First-principles data

Crystal	Symmetry	System	Functional	Remark	Highest zone-center phonon [cm⁻¹]
HfPt8	I4/mmm	-	MACE-MPA-0 (machine-learned potential)	without LO-TO splitting	159
Lu3NbO7	Pnma	-	r²SCAN	without LO-TO splitting	916
SrLa2Te2F4	I4/mmm	-	SevenNet-0+D3(BJ) (machine-learned potential)	without LO-TO splitting	301
C10H4Cl5NO2S	P-1	-1% uniaxial strain along [001]	r²SCAN+D3(BJ)	without LO-TO splitting	3205